Calculated properties

With r2SCAN meta-GGA, we obtain for the (110) surface of Mg4TeSe3 in P-43m (remark: from the mean of two faces 0.3 eV apart) a semilocal ionisation energy of 6.36 eV and a semilocal electron affinity of 3.64 eV.
Calculations on the (210) tetragonal Hg4BeSe5 surface in I-4 (against: water) with r2SCAN+rVV10 yield a semilocal ionisation energy of 5.62 eV and a semilocal electron affinity of 5.49 eV.
Calculations on the (10-14) rhombohedral CsTlO2 surface in R-3m (against: GaAs) with r2SCAN+rVV10 yield a semilocal ionisation energy of 3.98 eV and a semilocal electron affinity of 2.56 eV.
Calculations on the (001) surface of Ba3Zr2O7 in I4/mmm (atoms: as cut) with r2SCAN+rVV10 yield a semilocal ionisation energy of 4.38 eV and a semilocal electron affinity of 0.65 eV.
Calculations on the (001) tetragonal Sc3InS6 surface in I41/amd with r2SCAN+rVV10 yield a semilocal ionisation energy of 6.20 eV and a semilocal electron affinity of 4.95 eV.
With r2SCAN+rVV10, we obtain for the (11-20) surface of Sr3Al2O6 in R-3m (remark: a learned potential puts a cut that couldn't be used 1.03 J/m² lower; the crystal distorts in a learned potential) a semilocal ionisation energy of 4.17 eV and a semilocal electron affinity of 0.26 eV.
Calculations on the (0001) rhombohedral Li4Hf3S8 surface in R-3m (against: Si) with r2SCAN+rVV10 yield a semilocal ionisation energy of 4.02 eV and a semilocal electron affinity of 3.04 eV.
With r2SCAN+rVV10, we obtain for the (110) tetragonal Hg3BeSe4 surface in I-42m a semilocal ionisation energy of 5.66 eV and a semilocal electron affinity of 5.37 eV.